First-principles data

InAlP (In fraction 0.875)/In₀.₈₁₂₅Al₀.₀₆₂₅Ga₀.₁₂₅As heterostructure, strained to InP (001) by HSE06 + spin-orbit coupling -> barrier height for electrons going from the first layer to the second layer -0.532 eV, barrier height for holes going from the first layer to the second layer -0.519 eV, computed band gap of the first layer 1.57 eV, computed band gap of the second layer 0.522 eV
HgMgS (Hg fraction 0.6875)/CdS heterostructure, strained to CdS (001) by HSE06 + spin-orbit coupling -> barrier height for electrons going from the first layer to the second layer 0.474 eV, barrier height for holes going from the first layer to the second layer 0.318 eV, computed band gap of the first layer 1.32 eV, computed band gap of the second layer 2.11 eV
AlGaP (Al fraction 0.75)/InAlP (In fraction 0.0625) heterostructure, strained to Al₀.₇₅Ga₀.₂₅P (001) by HSE06 + spin-orbit coupling -> barrier height for electrons going from the first layer to the second layer -0.128 eV, barrier height for holes going from the first layer to the second layer 0.0712 eV, computed band gap of the first layer 2.24 eV, computed band gap of the second layer 2.19 eV
SiGe (Ge fraction 0.03125)/SiSn (Sn fraction 0.09375) heterostructure, strained to Si (001) by HSE06 + spin-orbit coupling -> barrier height for electrons going from the first layer to the second layer -0.0370 eV, barrier height for holes going from the first layer to the second layer -0.368 eV, computed band gap of the first layer 1.10 eV, computed band gap of the second layer 0.693 eV
PbSnO₃/SrZrO₃ heterostructure, strained to SrZr₀.₂₅Sn₀.₇₅O₃ (001) by a dielectric-dependent hybrid + spin-orbit coupling (remark: this method failed a lab check: barrier for electrons) -> barrier height for electrons going from the first layer to the second layer 1.81 eV
In₀.₂₅Al₀.₃₇₅Ga₀.₃₇₅As/In₀.₄₃₇₅Ga₀.₅₆₂₅As₀.₅₆₂₅P₀.₄₃₇₅ heterostructure, strained to InP (001) by HSE06 + spin-orbit coupling -> barrier height for electrons going from the first layer to the second layer -0.204 eV, barrier height for holes going from the first layer to the second layer -0.0379 eV, computed band gap of the first layer 1.19 eV, computed band gap of the second layer 0.944 eV
GaAsSb (Sb fraction 0.625)/In₀.₀₆₂₅Ga₀.₉₃₇₅As₀.₃₁₂₅Sb₀.₆₈₇₅ heterostructure, strained to GaSb (001) by HSE06 + spin-orbit coupling -> barrier height for electrons going from the first layer to the second layer 0.0478 eV, barrier height for holes going from the first layer to the second layer -0.000585 eV, computed band gap of the first layer 0.254 eV, computed band gap of the second layer 0.301 eV
In₀.₆₈₇₅Al₀.₃₁₂₅As₀.₄₃₇₅P₀.₅₆₂₅/InAlAs (In fraction 0.875) heterostructure, strained to InP (110) by HSE06 + spin-orbit coupling -> barrier height for electrons going from the first layer to the second layer -0.406 eV, barrier height for holes going from the first layer to the second layer -0.445 eV, computed band gap of the first layer 1.48 eV, computed band gap of the second layer 0.625 eV
Zn0.5Cd0.5Se/Cd0.625Mg0.375S on InP(001) by HSE06 + spin-orbit coupling -> barrier height for electrons going from the first layer to the second layer 0.234 eV, barrier height for holes going from the first layer to the second layer 0.775 eV, computed band gap of the first layer 1.75 eV, computed band gap of the second layer 2.76 eV
BaTiO₃/BiScO₃ heterostructure, strained to AgNbO₃ (001) by a dielectric-dependent hybrid + spin-orbit coupling (remark: this method failed a lab check: barrier for electrons) -> barrier height for electrons going from the first layer to the second layer 1.25 eV
YSc₀.₂₅In₀.₇₅O₃/Na₀.₅Ag₀.₅TaO₃ heterostructure, strained to Sr₀.₅Pb₀.₅TiO₃ (001) by a dielectric-dependent hybrid + spin-orbit coupling (remark: this method failed a lab check: barrier for electrons) -> barrier height for electrons going from the first layer to the second layer -1.77 eV
SrHfO₃/BaTi₀.₇₅Ge₀.₂₅O₃ heterostructure, strained to LaScO₃ (001) by a dielectric-dependent hybrid + spin-orbit coupling (remark: this method failed a lab check: barrier for electrons) -> barrier height for electrons going from the first layer to the second layer -2.42 eV
In0.3125Al0.6875As0.6875Sb0.3125/InP on InP(110) by HSE06 + spin-orbit coupling -> barrier height for electrons going from the first layer to the second layer -0.588 eV, barrier height for holes going from the first layer to the second layer 0.515 eV, computed band gap of the first layer 1.46 eV, computed band gap of the second layer 1.38 eV
GaSb/AlSb heterostructure, strained to AlSb (001) by HSE06 + spin-orbit coupling -> barrier height for electrons going from the first layer to the second layer 0.564 eV, barrier height for holes going from the first layer to the second layer 0.513 eV, computed band gap of the first layer 0.466 eV, computed band gap of the second layer 1.54 eV [observed: the interface of GaSb with AlSb: conduction band offset 0.487 eV (AlSb's edge is the higher, 300 K), valence band offset 0.4 eV (in size)]
InGaAs (In fraction 0.75)/In₀.₅Al₀.₃₇₅Ga₀.₁₂₅As heterostructure, strained to InP (110) by HSE06 + spin-orbit coupling -> barrier height for electrons going from the first layer to the second layer 0.418 eV, barrier height for holes going from the first layer to the second layer 0.292 eV, computed band gap of the first layer 0.473 eV, computed band gap of the second layer 1.18 eV
Ge/In0.3125Ga0.6875As0.5P0.5 on Ge(110) by HSE06 + spin-orbit coupling (remark: this method failed a lab check: barrier for electrons) -> barrier height for electrons going from the first layer to the second layer 0.0642 eV